Simulation summary

loss of one F atom from adsorbed SiHF2 to the Mo(111) surface, leaving SiHF* and F* by rev-vdW-DF2 (remark: not checked against measurements) → reaction energy relative to isolated adsorbed species, without coadsorbate interactions -0.09 eV
decomposition step of surface-bound cyclic CH2CH2CH2CH2CHCH to cyclic CH2CH2CH2CHCHCH plus adsorbed H on Ru(10-15) by r2SCAN+rVV10//rev-vdW-DF2 (remark: not checked against measurements) → reaction energy relative to isolated adsorbed species, without coadsorbate interactions -0.71 eV
Hf2Si2O5N2 in non-crystalline form, reaction Si-N + NH3 → Si-NH2 + H-N of one molecule with one Si-N bond, at one 1.78 Å bond picked for a low transition state and for a low product, with the attacked Si bonded to 3 O and 1 N, and the leaving N to 3 Si at angles of 116° and 120° to the bond by r2SCAN on r2SCAN+rVV10 geometries (remark: the same calculation in r2SCAN+rVV10 missed its lab check on reaction energies; a learned potential made the glass; other bonds change too; the search is unsure in glasses with a metal) → E(product) − E(empty glass) − E(free molecule) -1.17 eV
SiClCH2CHCH2(ads) → CH2CHCH2(ads) + SiCl(ads) on mixed-terminated (Co/Si) CoSi(100) by r2SCAN+rVV10//rev-vdW-DF2 (remark: not checked against measurements; the slab's lower magnetic state isn't used) → reaction energy relative to isolated adsorbed species, without coadsorbate interactions 0.37 eV
otherwise hydrogen-covered silicon (001)-(2×1) surface, reaction Cl* + H* → HCl(g) (recombinative desorption) with one atom from each of two neighbouring top atoms that aren't dimerised (SiH-Cl and GeH-H), 2.36 nm² cell by HSE06-D3(BJ)//r2SCAN+rVV10 (remark: not checked against measurements) → reaction energy to the separated products 0.79 eV, pre-desorption reaction energy (to adsorbed products) 0.61 eV, desorption energy of the gaseous product 0.18 eV
reaction MoI4* + SiI3* → MoI3* + SiI4* on the Si-terminated Mo3Si(110) surface by optB88-vdW//rev-vdW-DF2 (remark: this method puts whole depositions too far uphill) → reaction energy relative to isolated adsorbed species, without coadsorbate interactions -0.25 eV
methylated amorphous SiO2 with 2.8 × 10¹⁴ Si-CH3/cm² and 1.4 × 10¹⁴ OH/cm² (SiOCH model), reaction Ru(tmm)(CO)3 → Ru(tmm)(CO)2* + CO (Ru(tmm)(CO)3 = tricarbonyl(trimethylenemethane)ruthenium) at a full inhibitor layer of butyltrihydroxysilane (bound by Si(nBu)(OH)3 → SiC4H11O3* + H*; 2.8 per nm²), less one molecule per cell,, 1.45 nm² cell by rev-vdW-DF2//r2SCAN+rVV10 (remark: not checked against measurements; one patch of a glass that a learned potential made; the slab may have a lower form) → ΔE_rxn (separated reactants → adsorbed products) 1.22 eV, ΔE, separated reactants → separated products 1.40 eV
a-HfO2 (6.7 OH/nm²), reaction SiMe(NMe2)3 → SiMe(NMe2)2* + NMe2* (SiMe(NMe2)3 = tris(dimethylamino)(methyl)silane), 1.19 nm² cell by ωB97M-V//r2SCAN+rVV10 (remark: not checked against measurements; one patch of a glass that a learned potential made; other bonds change too) → ΔE_rxn (separated reactants → adsorbed products) -0.99 eV
CH3O* → HCHO* + H* on the Al-terminated Al3Ta(110) surface by optB88-vdW//rev-vdW-DF2 (remark: not checked against measurements) → reaction energy relative to isolated adsorbed species, without coadsorbate interactions 1.22 eV
a-Al2O3 (7.2 OH/nm²), reaction Mo(CO)6 → Mo(CO)5* + CO at a full inhibitor layer of butylamine (bound by BuNH2 + OH* → C4H10N* + H2O; 3.6 per nm²), less one molecule per cell,, 1.11 nm² cell by optB88-vdW//r2SCAN+rVV10 (remark: not checked against measurements; one patch of a glass that a learned potential made; the separated products may be too high; the slab has a lower form) → ΔE, separated reactants → separated products 0.63 eV
bare (110) face of tungsten, reaction Mo(CO)6 → Mo(CO)5* + CO* at a full inhibitor layer of CF3COOH (bound by CF3COOH → C2OF3* + O* + ½ H2; 3.4 per nm²), 1.48 nm² cell by optB88-vdW//r2SCAN+rVV10 (remark: not checked against measurements; the inhibitors move aside, over an unknown barrier) → ΔE_rxn (separated reactants → adsorbed products) -0.04 eV
surface reaction B2_ads → 2 B_ads at the Al/Rh-terminated (110) surface of RhAl by rev-vdW-DF2 (remark: not checked against measurements) → reaction energy relative to isolated adsorbed species, without coadsorbate interactions -0.50 eV
the reaction cyclo[CH2CHCHCHCH2CHCHCH]* → cyclo[CH2CHCHCHCHCHCHCH]* + H* on Si-terminated PtSi(011) (axes b < a < c) by optB88-vdW//rev-vdW-DF2 (remark: not checked against measurements) → reaction energy relative to isolated adsorbed species, without coadsorbate interactions 0.13 eV
the reaction AlH(CH3)2I* → Al(CH3)2I* + H* on Al-terminated Al3Ti(110) by RPBE//rev-vdW-DF2 (remark: this method puts whole depositions too far uphill; a bond is so stretched that an adsorbate may be little more than its pieces; an adsorbate has partly split) → reaction energy relative to isolated adsorbed species, without coadsorbate interactions 0.07 eV
the reaction Al(CH3)2Cl* → Al(CH3)2* + Cl* on Al-terminated θ-CuAl2(001) by optB88-vdW//rev-vdW-DF2 (remark: this method puts whole depositions too far uphill) → reaction energy relative to isolated adsorbed species, without coadsorbate interactions 0.38 eV
the reaction CpH* → (Cp)* + H* on Al/Co-terminated CoAl(110) by RPBE//rev-vdW-DF2 (remark: not checked against measurements) → reaction energy relative to isolated adsorbed species, without coadsorbate interactions 0.01 eV
Si32P4O74 supercell representing PSG with Si/P = 8, reaction Si-O + H2 → Si-H + H-O of one molecule with one Si-O bond, at one 1.62 Å bond picked as typical, with the attacked Si bonded to 4 O, and the leaving O to 2 Si at an angle of 148° to the bond by r2SCAN+rVV10 (remark: this method missed its lab check on reaction energies; the glass is a bond-switching model) → E(product) − E(empty glass) − E(free molecule) 1.45 eV
the reaction cyclo[CH(O)CH2CHCHCHCHCH2CH]* → cyclo[C(O)CH2CHCHCHCHCH2CH]* + H* on Cu(111) by rev-vdW-DF2 (remark: not checked against measurements) → reaction energy relative to isolated adsorbed species, without coadsorbate interactions -0.34 eV
reaction NH3* + O* → NH2* + OH* on Si-terminated CoSi2(111) by rev-vdW-DF2 (remark: not checked against measurements) → reaction energy relative to isolated adsorbed species, without coadsorbate interactions -0.56 eV
reaction MoO2Cl2* + H* → MoO2Cl* + HCl* on Mo/Si-terminated tetragonal MoSi2(110) by rev-vdW-DF2 (remark: this method puts whole depositions too far uphill) → reaction energy relative to isolated adsorbed species, without coadsorbate interactions 1.24 eV
porous OSG (SiCOH) with CH3/Si = 2/3 (Si27C18O45H54 cell), reaction Si-CH3 + HCl → Si-Cl + CH4 of one molecule with one Si-CH3 bond, at one 1.84 Å bond picked as typical, with the attacked Si bonded to 3 O and 1 C, and the leaving C to 3 H and 1 Si at angles of 111°, 111° and 112° to the bond by PBE0-D3(BJ) on r2SCAN+rVV10 geometries (remark: the same calculation in r2SCAN+rVV10 missed its lab check on reaction energies; the glass is a bond-switching model) → reaction energy (relative to the gas-phase molecule and pristine glass, by-product in the gas phase, negative if exothermic) -1.05 eV
a-Ta2O5 (4.7 OH/nm²), reaction Ru(tmm)(CO)3 → Ru(tmm)(CO)2* + CO (Ru(tmm)(CO)3 = tricarbonyl(trimethylenemethane)ruthenium) at a full inhibitor layer of acetic acid (bound by AcOH + OH* → C2H3O2* + H2O; 3.9 per nm²), 1.27 nm² cell by ωB97M-V//r2SCAN+rVV10 (remark: not checked against measurements; one patch of a glass that a learned potential made; the reference layer relaxed to a lower form; the slab has a lower form) → ΔE_rxn (separated reactants → adsorbed products) 0.07 eV
the reaction Al(CH3CH(CH2)CH3)2(EtCp)* → Al(CH3CH(CH2)CH3)2* + (EtCp)* on Al-terminated RuAl(100) by rev-vdW-DF2 (remark: this method puts whole depositions too far uphill) → reaction energy relative to isolated adsorbed species, without coadsorbate interactions 0.08 eV
amorphous Si3N4 with 4.3 NH2 and 4.3 NH per nm², reaction [C4H10N]H* + RuO4 → [C4H10N]ORuO2(OH)* at a full inhibitor layer of butylamine (bound by BuNH2 → C4H11N*; 1.7 per nm²), 1.16 nm² cell by HSE06-D3(BJ)//r2SCAN+rVV10 (remark: not checked against measurements; its edge-sharing tetrahedra may be unusually reactive; one patch of a glass that a learned potential made; the slab has a lower form) → ΔE_rxn (separated reactants → adsorbed products) -2.90 eV